Crystal, Space group, System, Functional, Hole mass (harmonic mean over directions) [m_e]
TaVO5, Pmn21, on the lattice of TaNbO5, DFT (LDA), 2.391